DFT results

compound, space group, case, functional, remark, result
CsAuO, Cmcm, -, HSE06+BSE, -, ground-state direct-exciton binding energy 0.890 eV
Bi2Sn2Te4S, "Cm, #8", -, DFT (LDA), -, ΔEf -0.18 eV per atom
MoW3GeSi7, "P4mm, #99", -, DFT-PBEsol, -, stiffness matrix element C33 520.6 GPa; stiffness matrix element C44 202.9 GPa; Poisson's ratio (Hill) 0.170; longitudinal sound velocity vl (polycrystalline) 7.120 km/s; polycrystalline transverse sound velocity 4.490 km/s; Debye temperature (elastic) 617.4 K
Cu7Ru, "P4/mmm, #123", -, DFT-PBEsol, without LO-TO splitting, ω_max(Γ) 260 1/cm
TaCsO3, "Cmmm, #65", -, DFT (LDA), doubtful: it includes the strain energy of another functional's geometry, ΔEf -2.86 eV per atom
Y2Se2Te, "Immm, #71", on the lattice of Sc2Se2Te, HSE12, -, "computed direct gap Eg,dir 2.284 eV"
ScTaP, P4/nmm, -, DFT-r2SCAN, -, ρ0 × λ (∥ c) 28.33 10⁻¹⁶ Ω m²
Ga3AsSb2, "P3m1, #156", at 4 GPa, MACE-MPA-0 (machine-learned potential), -, V/N 26.0 Å³/atom